Simulation summary

At the transition-state theory on r2SCAN+rVV10 level, the reaction Si-H* + HfCpCl3 → Si-HfCl3* + CpH (HfCpCl3 = trichloro(cyclopentadienyl)hafnium) on Si(100)-2×1:H, with a single H on every dimer atom (1.18 nm² surface unit cell, gas-phase pressure of 10 Pa) (remark: this method missed its lab check on sticking probabilities; the saddle may be that of another motion; with estimated vibrations) shows a log10 of the pre-exponential factor for the reaction from the adsorbed state in s⁻¹ at 250 °C of 11.9 and a base-10 logarithm of the unimolecular rate constant from the adsorbed state in s⁻¹ at 250 °C of -7.8. According to DFT-r2SCAN, polar orthorhombic (Pca2_1) Hf0.5Zr0.5O2, Al on 12.5% of cation sites, Si on 6.25% of cation sites, compensating O vacancies on 3.12% of O sites (mechanically free, single Hf13Zr13Al4Si2O62 SQS, monodomain, long axis as 1, polarization as 3, sign of P taken from the fluorite reference) (remark: not checked against measurements; the polar phase is strongly distorted; functionals disagree widely) has a piezoelectric tensor element e33 of -1.10 C m⁻². According to LAK + Boltzmann transport with a constant mean free path, La7Pt3 (space group P63mc) (r2SCAN structure) (remark: the same calculation in r2SCAN missed its lab check; the mean Hall coefficient's sign depends on the scattering that is assumed) has an ordinary R_H (B ∥ a, B → 0, 295 K) of 4.50 ×10⁻¹⁰ m³/C, an ordinary weak-field Hall coefficient at 295 K with the field along the c axis (negative for electron-like carriers) of -8.66 ×10⁻¹⁰ m³/C and a directionally averaged low-field Hall coefficient R_0 at T = 295 K of 0.115 ×10⁻¹⁰ m³/C. At the r2SCAN+rVV10 level, EtOH adsorbed on dried amorphous SiO2, with strained, exposed Si and 1.4 free OH per nm² (adsorbed as the whole molecule, 0.69 per square nanometre) (remark: this method missed its lab check; one small patch, and a learned potential made the glass; the surface is metastable, as it has a lower form) shows an E_ads (negative for stable adsorption) of -1.47 eV. According to rev-vdW-DF2, CHCCHC adsorbed on Ir(211) has a net Bader charge of the adsorbate of -0.70 e, a change in work function due to adsorption of one adsorbate per 1.09 nm² of -0.42 eV and a highest unscaled harmonic adsorbate frequency ω_max of 3029 cm⁻¹. According to transition-state theory on r2SCAN+rVV10, HfCl4 adsorbed on a full inhibitor layer of 3-hexyne (bound by hexyne + H* → C6H11*; 2.7 per nm²) on amorphous MoO3 with 4.1 OH per nm² (a model of molybdenum's native oxide) (1.46 nm² cell) (remark: not checked against measurements; one patch of a glass that a learned potential made; with estimated vibrations) has a molecular desorption activation energy from the local Arrhenius slope at 250 °C of 0.99 eV, a log10 A (s⁻¹), molecular desorption, 250 °C of 17.8, a decadic logarithm of the molecular desorption rate constant in s⁻¹ at 150 °C of 6.0, a decadic logarithm of the molecular desorption rate constant in s⁻¹ at 250 °C of 8.3 and a decadic logarithm of the molecular desorption rate constant in s⁻¹ at 350 °C of 9.8. At the transition-state theory on r2SCAN+rVV10 level, the reaction [C2H5O]* + MoCl5 → Cl* + [C2H5O]MoCl4 at a full inhibitor layer of ethanol (bound by EtOH → C2H5O* + ½ H2; 6.7 per nm²), less one molecule per cell, on clean TiN(100) (1.78 nm² surface unit cell, gas-phase pressure of 10 Pa) (remark: not checked against measurements; no saddle was found; the products lie above the transition state; with estimated vibrations) shows a log10 of the reactive sticking probability at 400 °C of 0.0. According to rev-vdW-DF2, single Pt atom on free-standing ML 1H-NbS2 with one empty S column (remark: the same calculation in r2SCAN+rVV10 missed its lab check) has an E_bind at the most favourable binding site, free-atom reference, positive when bound of 6.89 eV, a ΔE_TS for atom permeation, referenced to the gas-phase atom of -5.70 eV, an energy at the most stable site relative to bulk Pt of -0.99 eV, an energy change on moving one Pt atom from the bulk to the transition state for crossing the sheet of 0.20 eV, an energy at the global minimum site vs. adatom on the pristine sheet of -2.62 eV and a transition-state energy for passing through the sheet, relative to an adatom on the pristine sheet of -1.44 eV. According to DFT-r2SCAN, a magnesium interstitial defect in cobalt disilicide (space group Fm-3m, cubic) (remark: not checked against measurements) has a dissolution energy of Mg, referenced to bulk Mg of 1.40 eV. At the r2SCAN ΔSCF on r2SCAN+rVV10 geometries level, a Si atom (in Cl3Si; bonded to 3 Cl, and to Si of the surface) of reacted SiCl4 (split into Cl3Si (on Ni and Si) and Cl (on Si)) on clean (010)-oriented NiSi surface (Pnma convention, b shorter than a and c) (adsorbate coverage of 0.89 per nm²) (remark: its lab check passed, but had no case like this; the thin slab distorts; the surface is metastable, as it has a lower form; other products may be lower) shows an E_B(Si 2p3/2) (E_F = 0, calibrated to one experimental line) of 101.98 eV, a Si 2p3/2 binding energy shift relative to the substrate peak of 2.42 eV, an initial-state contribution to the Si 2p3/2 core-level shift relative to the substrate peak of 1.59 eV and a Si 2p3/2 XPS shift due to final-state effects, measured from the substrate's own peak of 0.83 eV. According to r2SCAN+rVV10, B2H6 on clean monoclinic ZrO2(-111) (adsorbed as the whole molecule, 0.75 per square nanometre) (remark: at best metastable, as a reacted form is lower in r2SCAN+rVV10) has a length of the shortest adsorbate-to-surface H-Zr bond of 2.38 Å and a largest Δr(B–H) upon adsorption of 0.011 Å. At the rev-vdW-DF2 level, the reaction CCHC* → CHC* + C* on Rh(111) precovered with 13.9 O per nm² (1.01 nm² cell) (remark: the saddle has no imaginary mode on a rigid slab; the surface itself rearranges; the layer rearranges into a higher form than its reference, and a lower one may exist; the barrier may be too low, as DFT didn't follow the whole path) shows a breaking C–C bond length in the transition state of 2.95 Å, a q_ads(TS), net Bader charge of -0.38 e and a ZPE difference between transition state and initial state of -0.06 eV. At the RPBE//rev-vdW-DF2 level, the reaction SiClCH3* → SiCH3* + Cl* on Si-terminated C54-TiSi2(111) shows a forward barrier E_a,fwd, referenced to the adsorbed reactant of 0.43 eV. At the DFT-r2SCAN level, an O vacancy near the interface of SiO2 on the polar faces of GaN (3.0 Å into the amorphous SiO2 from interface 1, the Ga face, (0001), of GaN against SiO2, total charge 0, reaction: Si-Si + H2 → Si-H + H-Si) (remark: one path at one site in one model; may include a change elsewhere in the stack; not checked against measurements) shows a forward activation energy of 2.54 eV, a reverse barrier of 2.62 eV and a ΔE_rxn of -0.08 eV. According to PBE0-D3(BJ)//ωB97X-D3(BJ), the gas-phase dissociative electron attachment e⁻ + In(iPr)3 → In(iPr)2⁻ + iPr (remark: not checked against measurements) has a minimum energy thermochemically required for the reaction at 0 K of 0.77 eV. At the r2SCAN ΔSCF on r2SCAN+rVV10 geometries level, a C atom (in C3H9Si; bonded to 3 H and Si, and to Mo of the surface; one of 2 alike) of the adsorbed product of the step SiHMe3 → SiMe3* + H* on bare Mo(110) surface (adsorbate coverage of 0.89 per nm²) (remark: not checked against measurements; the product may have lower forms) shows a core-level C 1s binding-energy shift (relative to C bonded to 3 H and Si in gaseous SiHMe3, after adding the adsorbate-free surface's work function) of -1.37 eV, an initial-state part of the C 1s shift (relative to C bonded to 3 H and Si in gaseous SiHMe3, after adding the adsorbate-free surface's work function) of 1.52 eV and a final-state (screening) part of the C 1s shift (relative to C bonded to 3 H and Si in gaseous SiHMe3, after adding the adsorbate-free surface's work function) of -2.89 eV. At the ωB97X-D3(BJ) level, the transition state of the gas-phase protolysis Cu(hfac)(vtms) + HCl → Cu(vtms)Cl + Hhfac (singlet path; Hhfac: hexafluoroacetylacetone (enol), hfac: hexafluoroacetylacetonate, vtms: vinyltrimethylsilane, SiC5H12) shows a r(H–O) for the bond being formed of 1.42 Å and a Mayer bond order of the forming H-O bond of 0.20. According to DFT-r2SCAN, an In atom (neighbours O at 2.10, 2.11, 2.13 and 2.33 Å; H at 1.81 Å; nearest metal Ga at 2.91 Å; 1.81 Å from the defect) at interstitial H (charge -1; as H on metal; nearest metals In at 1.8 Å, In at 2.0 Å, Ga at 3.0 Å, Ga at 3.0 Å and In at 3.1 Å) in amorphous InGaZnO4 (remark: not checked against measurements; a learned potential made the glass; usually not the lowest form at this charge; includes a lasting rearrangement of the glass; without the cell's charged background, about 0.2 eV higher per unit of positive charge; with the core hole its sign may differ) has an initial-state In 1s binding energy relative to the average for indium in the defect-free film of 0.28 eV and an In 1s binding energy shift in the initial-state approximation, relative to the same atom without the defect of 0.04 eV. According to HSE06 ΔSCF on r2SCAN+rVV10 geometries, a Si atom (bonded to 2 H and 2 I, and to O of the surface) of intact adsorbed SiH2I2 on bare α-Al2O3(0001) (coverage 0.73 per nm²) (remark: not checked against measurements; at best metastable, as a reacted form is lower) has a Si 2p3/2 core-level shift (CLS) referenced to Si with 2 H and 2 I neighbors in the free SiH2I2 molecule of -0.11 eV. According to a mean-field microkinetic model on optB88-vdW//rev-vdW-DF2 (worse than guessing on published processes), thermal ALD of Ru on Ru(10-15) from Ru(tmm)(CO)3, then O3 (doses: 10 Pa for 2 s then 100 Pa for 10 s, with 5 s purges, tmm: trimethylenemethane) (remark: this model missed its lab check; every site acts as a step edge in the model; the precursor already loosens a ligand as it lands; the model has no sink for the precursor's carbon, so any that stays limits growth; saturation is unsure, as dense layers rebuild the surface) has a minimum ALD-window substrate temperature (50–400 °C scanned) of 150 °C. According to r2SCAN-D4//ωB97X-D3(BJ), the gas-phase dissociation BH(OMe)2 → B(OMe)2 + H (remark: not checked against measurements) has a bond cleavage energy at 0 K of 4.33 eV. At the HISS + transition-state theory with a kT/h prefactor level, the AsGaIn≡As• defect near the interface of Al2O3 on As-ended In0.5Ga0.5As(001) (1.4 Å into the In0.5Ga0.5As from interface 2, the lower As-terminated (001) face of In0.5Ga0.5As against Al2O3, total charge 0, reaction: As-H → bare As + H in a nearby bond) (remark: one path at one site in one model; the bonds that change differ from those named; not checked against measurements) shows a log10 of the ZPE-corrected reverse rate constant in s⁻¹ at 125 °C of -7.3 and a log10 of the ZPE-corrected reverse rate constant in s⁻¹ at 400 °C of 1.2. At the ωB97X-D3(BJ) level, gaseous Pt(OH)2⁺ (doublet, cation of: dihydroxoplatinum) (remark: a ground state's spin is unsure) shows a centre-to-ligand Pt–O distance of 1.792 Å and an O-Pt-O bond angle of 144 °. At the DFT (LDA) level, Bi-substituted polar orthorhombic HfO2 with Bi on 12.5% of cation sites and 3.12% of the O sites vacant to compensate it (mechanically free, single Hf28Bi4O62 SQS, monodomain, long axis as 1, polarization as 3, sign of P taken from the fluorite reference) (remark: not checked against measurements) shows a piezoelectric strain constant d33 of -4.1 pm/V, a piezoelectric strain constant d31 of -4.6 pm/V, a piezoelectric strain constant d32 of -4.9 pm/V, a piezoelectric strain constant d15 of -16.9 pm/V, a piezoelectric strain constant d24 of 8.0 pm/V and a d33,f piezo coefficient of a clamped thin film (c-axis direction) of -6.88 pm/V. According to r2SCAN+rVV10, a free-standing brookite TiO2(001) slab with 6 cation layers (indexed using lattice constants 9.2 × 5.4 × 5.1 Å, uncoated, variable-cell relaxation in plane, as-cut area basis) (remark: not checked against measurements) has a lower principal in-plane strain from the bulk's lattice (positive if tensile) of 0.26 %, a higher principal in-plane strain from the bulk's lattice (positive if tensile) of 0.87 % and an energy gained by relaxing the in-plane lattice of 1.7 meV per cation. According to PBE0-D3(BJ), gaseous SiH2(py) (py: pyridine) has a coordination bond length Si-H, central atom to ligand of 1.520 Å, a coordination bond length Si-N, central atom to ligand of 1.931 Å, a central Si atomic charge from intrinsic atomic orbitals of 0.04 e and a q(Si) of the central atom from Bader analysis of 1.47 e. According to r2SCAN ΔSCF on r2SCAN+rVV10 geometries, a surface O atom (bonded to 4 Zn; 2.0 Å below the surface's top heavy atom; one of 6 alike) of fluorinated wurtzite ZnO(0001), with 5.6 bridging F per nm² (remark: its lab check passed, but had no case like this; the slab has an unscreened polarization field; the slab's own field lowers the top's lines by roughly 0.2 eV against the substrate's) has an O 1s binding energy shift relative to the substrate peak of -0.17 eV and an initial-state contribution to the O 1s core-level shift relative to the substrate peak of -0.42 eV. At the B3LYP-D4/C-PCM level, the third transition state in the aqueous cleavage of the Si-O bond of Si(OH)-O at a bridgehead of the cage Si(OSiH2O)3SiH (a cluster model of SiO2) by acid hydrolysis with H3O⁺ (3 further explicit waters, etchant at 1 mol/L, associative path; at this point: Si-O breaks and H transfer) shows a Si–O(leaving group) distance of 1.992 Å and an absolute value of the imaginary frequency of 469 cm⁻¹. According to DFT-HSE06, N on O's site in monoclinic HfO2 (space group P21/c) (charge +2, spin 1/2, on the O site with 3 Hf at a mean 2.08 Å, about C1 symmetry, nucleus: Hf with 7 O at 2.05 to 2.27 Å, 3.1 Å from the atom with the most spin) (remark: the isotropic part lacks core polarization) has a ¹⁷⁷Hf Fermi contact hyperfine interaction of 16.9 MHz and a ¹⁷⁷Hf anisotropic hyperfine parameter b (A∥ = a + 2b) of 1.55 MHz. According to DFT-r2SCAN, interstitial carbon at the coincidence interface joining Si-terminated NiSi2(111) and Ta-terminated WC-type TaN(0001) (solute coverage 1 atom per 0.88 nm², 7:12 coincidence cell, 10.9° rotation, TaN strained -1% and -1%) (remark: this method missed its lab check; an idealized interface, with no sites tried inside the TaN; the host has moments that may be an artifact; the conductor would break within itself first) has a free-surface minus interface segregation energy per solute atom (Rice-Wang, negative = embrittling), with the solute on the TaN fracture surface of -1.11 eV and a change in ideal work of separation per unit area on solute segregation, solute remaining on the TaN surface of -0.20 J/m^2. At the PW6B95-D3(BJ)//ωB97X-D3(BJ) level, the product complex for the gas-phase ligand-exchange reaction Ni(CH2CHCH2)2 + Si2H6 → NiH(CH2CHCH2) + CH2CHCH2SiH2SiH3 (multiplicity: singlet) (remark: not checked against measurements) shows an enthalpy relative to the separated reactants at 298 K of -13.5 kJ/mol. At the ωB97M-V//ωB97X-D3(BJ) level, dissociative electron ionisation of an isolated SiBr2I2 molecule giving neutral SiBrI2, Br⁺ and 2 outgoing electrons (remark: not checked against measurements) shows a minimum energy thermochemically required for the reaction at 0 K of 15.34 eV.